{"compound": "thiospinel nickel cobalt sulphide", "system": "r2SCAN structure", "method": "PBEsol + Boltzmann transport with a constant mean free path", "remark": "the same calculation in r2SCAN missed its lab check", "ordinary Hall coefficient R_0 in the weak-field limit at 295 K (negative for electron-like carriers) [×10⁻¹⁰ m³/C]": -6.25}
{"compound": "B2 MgAu", "system": "r2SCAN structure", "method": "LAK + Boltzmann transport with a constant mean free path", "remark": "the same calculation in r2SCAN missed its lab check", "ordinary Hall coefficient R_0 in the weak-field limit at 295 K (negative for electron-like carriers) [×10⁻¹⁰ m³/C]": -0.387}